Relaxed structures from a DFT study of interstitial C near the interface of HfO2/SiO2 on Si(001) (model 2)

They can include metastable forms and reference structures, such as a clean host or a free molecule. Learned potentials proposed many of the starting structures, and made any amorphous part.

A periodic cell (CH4Hf33O130Si122, charge -2), relaxed in HSE06:
290
Lattice="10.8885 0 0 0 10.8885 0 -0.2638 -0.329 39.0348" pbc="T T T"
O 7.924 7.92 0.262
O 2.714 8.034 0.322
O 2.649 2.52 0.409
Si 8.989 9.113 0.621
Si 7.326 1.569 0.701
Si 6.804 6.828 0.748
Si 1.623 6.864 0.662
Si 1.555 1.374 0.798
Si 8.939 3.38 0.787
Si 3.729 3.656 0.85
Si 3.82 9.148 0.809
Si 10.748 7.979 1.801
Si 5.442 2.472 1.914
Si 10.749 2.484 2.011
Si 7.997 5.185 1.968
Si 2.6 5.267 2.109
Si 5.342 7.989 2.146
Si 2.648 10.684 2.105
Si 8.072 10.707 2.098
Si 9.437 6.587 3.253
Si 1.192 9.295 3.321
Si 9.499 1.1 3.441
Si 4.074 1.159 3.37
Si 1.187 3.898 3.388
Si 6.668 3.867 3.38
Si 3.996 6.582 3.458
Si 6.678 9.389 3.458
Si 2.645 2.536 4.673
Si 8.078 2.507 4.701
Si 10.742 5.268 4.721
Si 2.579 7.966 4.704
Si 8.096 7.956 4.672
Si 5.341 5.207 4.774
Si 10.822 10.634 4.777
Si 5.329 10.711 4.813
Si 1.311 1.154 6.056
Si 6.726 1.183 6.105
Si 3.966 3.868 6.111
Si 9.408 3.882 6.076
Si 1.244 6.606 6.073
Si 6.728 6.601 6.057
Si 3.938 9.317 6.091
Si 9.428 9.293 6.098
Si 5.364 2.533 7.446
Si 10.813 2.517 7.383
Si 8.062 5.247 7.425
Si 2.606 5.254 7.425
Si 5.335 7.948 7.396
Si 10.793 7.949 7.441
Si 2.619 10.69 7.447
Si 8.068 10.681 7.426
Si 4.006 1.154 8.771
Si 9.445 1.169 8.754
Si 1.258 3.881 8.769
Si 6.718 3.906 8.809
Si 3.976 6.609 8.789
Si 9.425 6.593 8.782
Si 1.256 9.319 8.796
Si 6.699 9.3 8.758
Si 2.656 2.538 10.082
Si 8.135 2.561 10.121
Si 10.77 5.226 10.113
Si 5.337 5.256 10.142
Si 2.631 7.982 10.149
Si 8.065 7.955 10.113
Si 5.352 10.665 10.092
Si 10.744 10.66 10.109
Si 6.757 1.145 11.374
Si 1.256 1.163 11.355
Si 4.002 3.869 11.489
Si 1.216 6.6 11.451
Si 6.719 6.612 11.492
Si 4.011 9.349 11.505
Si 9.383 9.311 11.507
Si 9.465 3.916 11.562
Si 5.441 2.467 12.735
Si 2.578 10.75 12.737
Si 0.019 2.498 12.79
Si 2.59 5.247 12.765
Si 10.729 7.921 12.836
Si 5.414 8.012 12.847
Si 8.025 10.721 12.817
Si 8.041 5.269 12.904
Si 3.965 1.226 14.061
Si 9.486 1.162 14.09
Si 3.994 6.603 14.063
Si 1.253 9.337 14.066
Si 1.373 3.826 14.211
Si 6.725 3.783 14.211
Si 9.338 6.666 14.334
Si 6.658 9.458 14.294
Si 4.952 4.87 15.272
Si 2.806 8.152 15.329
Si 3.39 3.094 15.379
Si 10.536 4.909 15.353
Si 10.643 10.514 15.403
Si 8.381 2.645 15.508
Si 4.869 10.516 15.505
Si 8.28 8.442 15.657
O 9.423 3.841 15.891
O 3.864 9.275 15.885
O 9.527 9.448 15.992
H 0.403 0.259 16.586
O 2.091 7.445 16.614
H 5.26 5.224 16.689
O 0.421 5.334 16.708
O 8.059 1.883 16.921
O 5.057 0.375 16.96
O 3.797 2.69 16.959
O 7.567 8.309 17.155
Si 1.186 6.467 17.496
Si 4.652 1.665 17.864
O 0.037 7.363 18.194
Si 7.614 1.45 18.412
O 2.127 5.631 18.528
O 7.588 10.701 18.491
O 6.086 2.043 18.57
Si 7.58 9.09 18.576
O 3.6 1.482 19.119
O 3.902 7.425 19.062
O 8.883 8.583 19.412
O 4.14 9.95 19.384
O 8.644 2.026 19.534
O 6.322 8.54 19.475
Si 10.35 7.904 19.582
Si 3.068 6.19 19.696
Si 4.753 8.542 19.856
Si 3.635 0.328 20.214
O 4.167 5.175 20.264
O 0.562 8.795 20.289
O 9.973 6.6 20.538
O 10.468 3.807 20.555
Si 9.648 2.403 20.787
O 6.775 5.813 20.765
O 2.226 -0.103 20.941
O 2.017 6.589 20.894
O 10.738 1.163 20.978
Si 5.413 5.131 21.291
O 4.259 8.374 21.409
O 4.592 0.67 21.455
O 5.576 3.583 21.675
Hf 8.269 6.725 21.667
Hf 1.948 8.525 21.712
O 6.999 10.467 21.712
Hf 0.248 5.255 21.803
Si 1.018 0.564 21.911
O 8.791 2.453 22.17
O 9.113 8.652 22.24
Si 5.701 0.216 22.494
O 6.836 7.962 22.636
Si 7.71 9.361 22.671
O 0.679 10.042 22.688
O 9.212 5.467 22.772
O 5.084 5.777 22.798
O 1.662 1.607 22.912
O 0.581 7.391 22.964
O 0.007 3.734 23.053
O 2.033 5.052 23.113
O 6.095 1.49 23.422
O 2.93 8.212 23.506
Hf 5.434 3.523 23.612
Hf 4.929 7.74 23.619
O 5.398 9.987 23.657
Hf 9.138 3.339 23.913
Hf 10.386 8.892 24.049
Hf 1.631 3.222 24.11
O 8.131 10.067 24.063
O 7.231 4.006 24.242
O 3.687 2.835 24.28
Hf 1.962 6.592 24.456
O 8.965 7.756 24.994
Hf 6.719 0.412 25.208
O -0.109 2.436 25.206
O 3.821 6.589 25.172
O 8.294 1.88 25.259
O 0.658 5.254 25.342
O 6.149 7.554 25.286
O 0.084 10.282 25.435
O 0.664 7.852 25.588
O 5.241 4.417 25.812
O 9.113 4.514 25.891
O 5.842 2.014 26.027
O 2.069 3.379 26.12
Hf 9.999 6.372 26.142
Hf 9.83 0.861 26.316
Hf 3.946 2.771 26.389
Hf 7.187 3.638 26.364
Hf 7.521 8.58 26.449
O 5.743 10.094 26.446
O 8.242 10.502 26.528
Hf 5.171 6.329 26.753
Hf 0.236 3.725 27.009
O 3.389 1.011 27.246
O 3.13 8.844 27.216
Hf 1.227 9.476 27.188
O 6.861 5.276 27.489
O 8.976 7.574 27.498
O 9.743 2.362 27.69
O 6.277 7.818 27.84
O 0.069 0.084 27.901
O -0.165 5.547 27.858
Hf 4.51 10.173 28.134
O 3.832 6.249 28.248
O 7.212 2.82 28.256
O 3.951 3.554 28.254
O 0.753 8.008 28.424
O 1.134 2.682 28.473
O 6.487 10.178 29.093
Hf 2.922 1.986 29.164
O 2.311 10.029 29.194
Hf 9.942 7.167 29.324
Hf 2.726 7.801 29.293
O 4.611 0.881 29.441
Hf 10.543 1.428 29.5
Hf 7.207 4.538 29.472
Hf 6.608 1.334 29.603
O 4.484 8.67 29.649
O 8.62 0.844 29.679
O 8.901 5.493 29.739
Hf 6.425 8.18 29.887
Hf 4.163 4.852 29.968
O 6 6.088 29.967
O 8.566 8.47 30.109
O 5.681 3.275 30.241
O 1.616 1.271 30.537
O 2.816 3.467 30.601
O 2.862 6.195 30.595
O 10.49 10.553 30.81
O 10.566 2.861 31.016
O -0.11 6.397 30.979
O 1.677 8.261 31.038
Hf 1.601 10.231 31.25
O 7.934 3.775 31.254
Hf 8.513 10.387 31.288
Hf 9.778 4.679 31.544
O 7.011 1.149 31.551
O 6.774 9.238 31.707
Hf 1.561 2.744 32.115
O 5.002 4.791 32.13
O 3.312 10.157 32.215
Hf 6.244 2.999 32.313
Hf 1.578 6.548 32.253
O 0.863 4.604 32.511
O 5.438 7.41 32.599
C 4.527 1.695 32.857
O 3.355 2.297 32.852
O 1.046 0.671 32.964
Si 4.754 6.03 33.17
Si 6.219 8.717 33.155
O 9.024 5.246 33.276
O 8.852 10.372 33.261
Si 4.117 -0.033 33.415
O 3.199 6.278 33.382
O 0.616 7.628 33.6
O 5.3 9.835 33.872
O 6.573 3.365 34.216
O 7.461 8.407 34.152
Si 1.584 0.87 34.478
O 1.428 2.547 34.517
O 5.574 5.783 34.527
Si 8.573 9.532 34.62
O 3.053 0.227 34.658
Si 9.22 5.127 34.862
Si 0.055 7.636 35.094
O 10.104 3.79 35.156
Si 6.376 4.579 35.241
O 9.941 8.905 35.231
O 10.025 6.367 35.465
O 0.688 0.348 35.718
Si 0.711 3.506 35.658
O 7.844 5.061 35.699
O 1.569 4.835 35.862
O 7.9 10.346 35.867
O 1.32 7.491 36.133
O 5.48 4.26 36.541
Si 1.888 6.121 36.808
O 0.655 2.612 37
O 3.504 6.12 37.002
Si 0.192 1.06 37.09
O 9.482 1.012 37.205
Si 8.311 -0.093 37.365
Si 4.656 5.141 37.611
O 7.078 0.601 38.181
O 1.1 5.878 38.216
O 8.94 9.561 38.225
O 0.836 0.383 38.4
H 9.043 3.446 38.437
O 3.935 4.033 38.512
O 5.711 6.016 38.463
H 4.185 9.412 38.635

A periodic cell (CH8Hf66O260Si244, charge +2), relaxed in HSE06:
579
Lattice="10.8885 10.8885 0 -10.8885 10.8885 0 -0.2638 -0.329 39.0348" pbc="T T T"
O -2.94 7.974 0.209
O 7.951 7.981 0.215
O 2.738 8.067 0.286
O 2.731 18.952 0.277
O -8.219 13.46 0.388
O 2.662 13.455 0.373
Si 1.636 6.91 0.637
Si -1.877 9.168 0.569
Si 9.02 9.169 0.587
Si -3.531 12.511 0.644
Si 1.645 17.782 0.635
Si -4.052 6.877 0.702
Si 6.836 6.888 0.708
Si 7.361 12.515 0.671
Si -1.916 14.322 0.747
Si -1.914 3.435 0.76
Si -7.051 9.179 0.762
Si 3.84 9.189 0.765
Si -9.3 12.308 0.789
Si 1.57 12.313 0.77
Si -7.149 14.598 0.85
Si 3.743 14.587 0.826
Si -0.124 8.03 1.767
Si -0.117 18.908 1.768
Si -2.862 5.237 1.933
Si -5.419 13.4 1.874
Si 5.465 13.4 1.878
Si -2.864 16.124 1.926
Si -0.117 2.526 1.991
Si -2.803 10.755 2.046
Si -0.121 13.42 1.988
Si 2.604 5.315 2.096
Si -5.525 8.026 2.101
Si 5.361 8.034 2.107
Si -8.211 10.712 2.074
Si 2.666 10.723 2.063
Si 8.089 10.752 2.064
Si 2.619 16.193 2.089
Si -1.428 6.632 3.217
Si -1.427 17.516 3.216
Si 1.211 9.34 3.282
Si -6.787 12.082 3.328
Si 4.094 12.082 3.326
Si -4.194 14.8 3.334
Si 6.692 14.801 3.337
Si 1.214 20.221 3.284
Si 1.203 3.939 3.367
Si 4.017 6.626 3.422
Si -4.192 9.43 3.407
Si 6.696 9.429 3.418
Si -1.376 12.027 3.399
Si 9.518 12.026 3.408
Si 1.206 14.828 3.362
Si 4.022 17.509 3.42
Si -2.777 7.996 4.638
Si -8.221 13.454 4.644
Si 2.665 13.455 4.644
Si -2.775 18.881 4.64
Si -0.133 5.308 4.696
Si 2.597 8.007 4.676
Si -0.054 10.672 4.742
Si -2.794 13.434 4.669
Si 8.094 13.435 4.671
Si -5.527 16.132 4.737
Si 5.364 16.132 4.741
Si -0.129 16.195 4.694
Si 2.602 18.89 4.674
Si -0.048 21.557 4.745
Si -5.537 10.746 4.777
Si 5.346 10.747 4.779
Si -1.464 3.919 6.046
Si -4.141 6.636 6.024
Si 1.262 6.64 6.042
Si -9.559 12.072 6.024
Si 1.326 12.073 6.023
Si -1.462 14.806 6.043
Si -4.142 17.522 6.022
Si 1.264 17.529 6.041
Si -1.443 9.328 6.064
Si -6.928 9.353 6.056
Si 3.958 9.355 6.059
Si -4.145 12.104 6.071
Si 6.741 12.104 6.071
Si -6.9 14.791 6.074
Si 3.988 14.792 6.074
Si -1.441 20.215 6.065
Si -0.059 2.546 7.363
Si -2.812 5.279 7.408
Si 2.624 5.283 7.404
Si -5.535 7.981 7.377
Si -0.08 7.979 7.422
Si 5.353 7.98 7.376
Si -8.252 10.719 7.426
Si -2.805 10.713 7.406
Si 2.633 10.72 7.427
Si 8.084 10.713 7.404
Si -0.06 13.434 7.363
Si -5.508 13.451 7.426
Si 5.38 13.452 7.426
Si -2.811 16.166 7.405
Si 2.624 16.173 7.404
Si -0.076 18.869 7.422
Si 1.275 3.909 8.747
Si -4.174 9.333 8.739
Si 6.717 9.332 8.737
Si -1.427 12.084 8.734
Si 4.02 12.073 8.75
Si 9.462 12.085 8.735
Si 1.274 14.798 8.745
Si -1.447 6.621 8.764
Si 3.995 6.637 8.766
Si 1.271 9.348 8.776
Si -6.867 12.07 8.751
Si -4.155 14.822 8.787
Si 6.733 14.823 8.789
Si -1.442 17.508 8.758
Si 3.994 17.527 8.766
Si 1.272 20.241 8.778
Si -0.102 5.251 10.109
Si -2.813 7.979 10.112
Si 2.643 8.003 10.146
Si -5.522 10.694 10.093
Si -0.128 10.686 10.104
Si 5.367 10.695 10.086
Si -8.223 13.445 10.08
Si 2.664 13.448 10.079
Si -2.744 13.471 10.118
Si 8.145 13.471 10.12
Si -0.1 16.14 10.109
Si -5.533 16.173 10.135
Si 5.352 16.173 10.134
Si -2.803 18.868 10.104
Si 2.642 18.893 10.146
Si -0.126 21.581 10.109
Si 1.234 6.617 11.449
Si -9.619 12.077 11.366
Si -4.119 12.057 11.378
Si 1.269 12.071 11.355
Si 6.769 12.056 11.376
Si -4.16 6.633 11.489
Si -1.488 9.334 11.501
Si -6.866 9.372 11.502
Si 4.027 9.372 11.497
Si -6.87 14.78 11.478
Si 4.015 14.784 11.478
Si -4.145 17.522 11.479
Si 1.235 17.508 11.45
Si -1.484 20.223 11.5
Si -1.409 3.937 11.558
Si -1.409 14.823 11.555
Si 2.587 10.768 12.748
Si 5.448 13.378 12.746
Si 0.032 2.521 12.817
Si 2.607 5.265 12.778
Si -0.144 7.938 12.846
Si 5.446 8.035 12.843
Si -2.849 10.74 12.831
Si 8.04 10.738 12.829
Si -8.301 10.769 12.757
Si -5.435 13.38 12.753
Si 0.027 13.396 12.803
Si 2.604 16.156 12.782
Si -0.14 18.829 12.849
Si -2.842 5.289 12.912
Si -5.468 8.025 12.86
Si -2.835 16.178 12.912
Si 4.035 6.617 14.043
Si 1.263 9.354 14.075
Si -6.912 12.135 14.074
Si -1.388 12.061 14.107
Si 3.974 12.131 14.068
Si 9.5 12.06 14.101
Si 4.007 17.505 14.085
Si 1.265 20.242 14.086
Si 1.386 3.854 14.242
Si -4.148 14.695 14.226
Si 1.38 14.727 14.218
Si 6.731 14.692 14.22
Si -1.543 6.681 14.336
Si -4.22 9.471 14.297
Si 6.676 9.473 14.307
Si -1.538 17.571 14.337
Si 2.839 8.157 15.301
Si -5.916 15.787 15.292
Si 4.964 15.773 15.298
Si -0.361 4.925 15.377
Si -8.072 8.166 15.358
Si -0.233 10.525 15.428
Si -7.477 14.002 15.407
Si 3.394 13.993 15.399
Si -0.349 15.81 15.358
Si -0.233 21.42 15.428
Si -2.51 2.645 15.518
Si -6.001 10.53 15.512
Si 4.882 10.531 15.513
Si -2.498 13.541 15.532
Si -2.602 8.453 15.668
Si 8.298 8.45 15.679
O -1.469 3.842 15.888
O -7.007 9.293 15.889
O 3.879 9.286 15.874
O -1.455 14.739 15.903
O -1.362 9.465 16.002
O -1.349 20.35 16.006
O 2.15 7.382 16.553
H -10.474 11.169 16.609
H 0.414 11.154 16.613
H 5.271 5.261 16.707
H 5.267 16.119 16.717
O 0.432 16.252 16.697
O 2.115 18.36 16.657
O 0.35 5.368 16.756
O -2.826 12.772 16.939
O 8.051 12.764 16.924
O -5.795 11.267 16.966
O 5.057 11.271 16.969
O -7.054 13.592 16.975
O 3.794 13.586 16.973
O -3.311 8.308 17.172
O 7.6 8.295 17.181
Si 1.194 6.497 17.467
Si 1.192 17.37 17.506
Si -6.217 12.547 17.874
Si 4.648 12.558 17.874
O 0.1 7.515 18.1
O 0.034 18.26 18.202
Si -3.264 12.328 18.428
Si 7.602 12.322 18.41
O 2.099 5.652 18.52
O -3.262 10.684 18.521
O 7.598 10.685 18.502
O 2.107 16.502 18.534
Si -3.312 9.08 18.591
Si 7.594 9.077 18.599
O -4.792 12.909 18.605
O 6.083 12.925 18.581
O 3.925 7.41 19.038
O -6.925 7.316 19.09
O -7.297 12.322 19.095
O 3.596 12.368 19.127
O -6.795 9.876 19.366
O 4.137 9.941 19.39
O -2.262 2.005 19.539
Si -0.492 7.917 19.521
O -4.562 8.543 19.514
O -2.049 8.477 19.47
O 6.331 8.541 19.498
O -2.23 12.895 19.549
O -2.016 19.436 19.477
Si -0.531 18.776 19.599
Si 3.074 6.183 19.67
Si 3.068 17.001 19.707
Si 4.758 8.531 19.842
Si -6.144 8.492 19.857
O 4.164 5.145 20.221
Si -7.264 11.168 20.186
Si 3.654 11.217 20.22
O 0.546 8.824 20.293
O 4.111 15.93 20.284
O 0.568 19.655 20.324
O -0.837 6.562 20.389
O -0.405 3.693 20.62
O -0.407 14.645 20.604
O -0.893 17.469 20.558
O -4.194 5.798 20.663
O -4.116 16.682 20.736
Si -1.242 2.295 20.784
Si -1.232 13.24 20.803
O -0.18 1.029 20.919
O 2.046 6.607 20.875
O 2.032 17.433 20.911
O -8.654 10.743 20.953
O 2.255 10.778 20.968
O -0.139 12.008 20.994
Si -5.478 15.985 21.241
Si 5.402 15.942 21.258
Hf -2.67 6.832 21.365
O -6.659 8.344 21.411
O 4.253 8.352 21.395
O -6.289 11.53 21.407
O 4.624 11.568 21.448
O -5.297 14.441 21.642
Hf -2.634 17.61 21.626
Hf 1.984 8.513 21.661
O 5.627 14.416 21.702
Hf 1.984 19.364 21.704
Hf 0.143 5.245 21.765
O -3.879 10.513 21.819
Hf 0.229 16.102 21.825
O 7.019 10.503 21.864
Si -9.895 11.387 21.881
Si 1.033 11.427 21.926
O -2.066 2.294 22.195
O -2.095 13.269 22.19
O -1.823 8.724 22.257
O -1.799 19.571 22.343
O -1.786 5.608 22.517
O -4.108 7.927 22.532
Si -5.245 11.101 22.515
O 6.798 7.925 22.593
Si 5.649 11.095 22.561
Si -3.266 9.318 22.727
O -10.177 9.992 22.716
O 0.707 10.006 22.694
O -1.737 16.323 22.739
O -5.821 5.703 22.781
O 5.06 5.723 22.765
Si 7.649 9.317 22.771
O 1.545 1.629 22.853
O 0.571 7.335 22.922
O 1.638 12.473 22.956
O 0.59 18.196 22.982
O 1.99 4.988 23.056
O -0.039 14.628 23.14
O 2.03 15.869 23.142
O -0.16 3.889 23.209
O -7.973 8.134 23.52
O 2.899 8.16 23.478
O -4.924 12.367 23.486
Hf -5.971 7.695 23.584
Hf 4.902 7.735 23.577
O -5.589 9.949 23.634
O 5.263 9.924 23.638
O 5.975 12.35 23.554
Hf -5.511 14.459 23.57
Hf 5.378 14.47 23.632
Hf -1.844 3.158 23.938
Hf -0.499 8.797 23.916
Hf -1.808 14.168 23.915
Hf -0.446 19.668 24.016
Hf 1.531 3.197 24.081
O -2.992 9.855 24.237
Hf 1.591 14.066 24.169
O -3.691 3.927 24.304
O 7.887 9.867 24.278
O -7.258 13.787 24.274
O -3.711 14.841 24.279
Hf 1.977 6.517 24.386
O 3.667 13.759 24.373
Hf 1.987 17.399 24.476
O -1.899 7.621 24.872
O -1.885 18.519 24.936
O -0.194 2.327 25.176
O 3.811 6.571 25.169
O -4.735 7.51 25.228
O 6.151 7.495 25.233
Hf -4.322 11.253 25.249
O 3.841 17.408 25.182
Hf 6.603 11.283 25.314
O -2.683 12.709 25.28
O 8.224 12.677 25.331
O -0.182 13.251 25.256
O 0.718 5.2 25.361
O -0.088 10.198 25.375
O 0.676 16.057 25.393
O 0.009 21.055 25.457
O 0.679 7.799 25.555
O 0.689 18.651 25.631
O -5.664 15.284 25.827
O -1.769 4.425 25.915
O -1.804 15.307 25.93
O 5.242 15.272 25.901
Hf -0.891 6.282 26.034
O 1.961 3.208 26.107
O -5.123 12.858 26.144
Hf -0.895 17.159 26.117
O 1.992 14.15 26.201
Hf -1.098 0.769 26.338
Hf -3.27 8.538 26.268
Hf 7.593 8.548 26.314
Hf -1.156 11.682 26.312
O 5.813 12.854 26.277
Hf -3.717 3.591 26.437
O -5.321 10.072 26.438
Hf -7 13.69 26.353
Hf -3.747 14.421 26.373
O 5.636 10.017 26.454
Hf 3.904 13.671 26.486
O -2.765 10.487 26.603
O 8.177 10.477 26.642
Hf -5.674 6.318 26.749
Hf 5.216 6.322 26.701
Hf 0.189 3.665 26.994
Hf 1.057 9.345 27.013
Hf 0.175 14.516 27.058
O -7.821 8.833 27.224
Hf -9.727 9.353 27.164
O 2.968 8.972 27.311
O 3.333 11.901 27.283
O -7.559 11.954 27.292
O -1.787 7.597 27.361
O -1.833 18.463 27.431
O -4.009 5.247 27.542
O -4.037 16.063 27.517
O -1.127 2.268 27.702
O -0.146 5.546 27.806
O -4.467 7.804 27.751
O 6.408 7.757 27.769
O -1.231 13.124 27.776
O -10.778 10.922 27.91
O 0.008 10.869 27.884
O -0.234 16.358 27.89
Hf -6.464 10.22 28.127
O 3.85 6.336 28.205
Hf 4.494 10.253 28.159
O -7.048 14.547 28.226
O 3.895 17.129 28.26
O -3.728 13.591 28.365
O 7.323 13.727 28.354
O 3.797 14.393 28.386
O 0.789 8.06 28.504
O 0.789 18.831 28.524
O 1.085 2.79 28.567
O 1.048 13.511 28.573
O 6.498 10.187 29.072
O -4.458 10.257 29.071
Hf -7.981 12.964 29.144
Hf -0.885 7.022 29.193
O -8.53 10.008 29.245
Hf 2.853 12.69 29.232
Hf -8.125 7.735 29.298
Hf 2.75 7.836 29.254
Hf -0.952 17.973 29.272
O 2.571 10.4 29.407
O -6.318 11.841 29.438
O 4.721 11.888 29.382
Hf -0.295 1.38 29.489
Hf -3.681 4.534 29.545
Hf -0.403 12.23 29.526
Hf -3.746 15.405 29.457
O -6.364 8.642 29.576
O 4.524 8.665 29.572
Hf 6.691 12.212 29.62
O -1.901 5.351 29.713
Hf -4.442 8.124 29.744
O 8.705 11.656 29.727
Hf -4.361 12.163 29.701
Hf 6.495 8.241 29.772
O -2.048 16.322 29.817
Hf 4.125 4.964 29.887
O 5.966 6.096 29.93
O -2.281 8.341 29.947
O -4.901 6.098 29.986
Hf 4.124 15.646 30.036
O -2.261 19.354 30.045
O -2.391 11.695 30.24
O -5.323 14.256 30.235
O 5.709 14.155 30.288
O 2.701 6.161 30.478
O -9.264 12.209 30.515
O 2.704 16.934 30.512
O 1.408 12.207 30.596
O 2.907 3.457 30.737
O -0.229 10.356 30.674
O 2.893 14.151 30.861
O -0.242 21.396 30.856
O -0.167 6.519 31.003
O -0.16 17.337 31.004
O -0.319 2.854 31.104
O 1.897 8.335 31.093
O -0.44 13.76 31.078
Hf -2.063 9.987 31.245
Hf -9.095 10.258 31.21
O 1.954 19.175 31.191
Hf 1.814 10.292 31.295
Hf 8.641 10.314 31.293
O -2.989 3.859 31.394
O -3.131 14.64 31.4
Hf -1.134 4.736 31.592
O -3.973 9.102 31.605
O 7.055 12.05 31.558
Hf -1.187 15.624 31.604
O 6.867 9.194 31.667
O -7.181 10.588 31.85
O -4.87 12.076 31.853
Hf 1.493 2.831 32.038
O 4.953 5.024 32.133
Hf 1.369 13.656 32.082
O 4.96 15.668 32.143
Hf 1.549 6.639 32.241
O 3.546 10.456 32.165
Hf -4.859 14.196 32.294
Hf 1.543 17.458 32.268
Hf 6.212 13.834 32.355
O 0.863 4.673 32.452
O 0.764 15.509 32.503
O -5.456 7.411 32.631
Si -5.931 11.095 32.677
O 5.293 7.636 32.757
O 4.727 12.649 32.947
O -9.522 11.637 32.957
O 1.225 11.64 32.976
Si -4.515 8.628 33.079
Si -6.157 6.026 33.177
Si 6.259 8.867 33.153
O -1.974 10.282 33.205
O -7.078 13.437 33.183
O -1.822 5.415 33.299
Si 4.702 6.213 33.256
O 8.939 10.38 33.262
O -1.949 16.226 33.297
O 3.172 17.173 33.343
O 3.13 6.345 33.419
Si 4.321 11.165 33.377
O 0.585 7.716 33.584
O -5.295 9.954 33.607
O 0.547 18.467 33.624
C -6.874 12.332 33.731
O 5.514 10.148 33.798
O -3.325 8.336 34.133
O 7.474 8.469 34.153
O -4.514 14.258 34.208
O 6.653 14.325 34.205
O 1.266 2.73 34.38
O 1.59 13.545 34.416
O -5.378 5.787 34.545
O 5.595 5.848 34.539
Si 1.757 11.857 34.498
Si -9.283 12.008 34.493
Si -2.274 9.525 34.622
Si 8.602 9.569 34.631
O 3.263 11.337 34.634
O -7.623 11.894 34.704
Si -1.7 5.287 34.894
Si -1.676 16.031 34.871
O -0.707 14.721 35.017
Si 0.091 7.73 35.109
Si 0.026 18.529 35.135
O -0.861 3.926 35.221
Si -4.508 4.622 35.245
O -0.885 9.016 35.271
Si -4.56 15.484 35.258
O -0.929 19.829 35.265
O -0.853 6.491 35.511
O -0.918 17.275 35.526
Si 0.65 3.656 35.643
Si 0.782 14.473 35.573
O -3.086 5.232 35.696
O -10.01 11.292 35.703
O 0.85 11.301 35.687
O -3.048 15.825 35.687
O 1.565 4.942 35.813
O -3.005 10.363 35.809
O 7.921 10.405 35.847
O 1.606 15.809 35.796
O 1.376 7.586 36.107
O 1.317 18.42 36.135
O 5.499 15.148 36.539
O -5.458 15.175 36.541
Si 1.911 6.207 36.793
Si 1.926 17.058 36.799
O 0.719 2.67 36.912
O 0.702 13.559 36.892
O 3.524 6.19 36.971
O -1.357 11.919 37.039
Si 0.241 12.006 37.029
O 3.541 17.055 36.966
O -1.326 1.043 37.09
Si 0.265 1.118 37.065
Si -2.544 10.843 37.297
Si 8.364 10.858 37.333
Si 4.652 5.209 37.616
Si 4.681 16.065 37.591
O -3.756 11.569 38.111
O 7.15 11.578 38.142
O 1.107 5.937 38.18
O -1.918 9.622 38.173
O 8.995 9.634 38.203
O 1.134 16.776 38.192
H -1.804 3.483 38.406
O -5.141 6.054 38.419
O 5.747 6.074 38.416
O -10.003 11.334 38.371
O 0.832 11.348 38.363
H -1.796 14.373 38.396
O 3.915 4.128 38.523
O 3.934 14.982 38.493
H -6.692 9.447 38.586
H 4.201 9.451 38.588
